r2SCAN+rVV10 gives Fr2CrVS4 [Fddd] an energy of formation of -1.22 eV/atom.
r2SCAN gives Na2Au2PuSe4 [No. 12] an energy of formation of -1.00 eV/atom.
r2SCAN gives RuPd4Pt15 [No. 123] an energy of formation of -0.02 eV/atom.
r2SCAN gives LaPd6Sb4 [P-6m2] an energy of formation of -0.63 eV/atom.
r2SCAN gives CsNaHgF6 [No. 149] an energy of formation of -1.95 eV/atom.
r2SCAN gives LiMn3S6 [C2/m] an energy of formation of -0.92 eV/atom.
r2SCAN predicts that GdPt2InSi [No. 129] has an energy of formation of -1.05 eV/atom.
r2SCAN gives NbZn [No. 123] an energy of formation of -0.12 eV/atom.